Computed values

We ran r2SCAN+U on Ba2MgV2Si4O14 (P1) and found that its μ_0M_s is 0.15 T.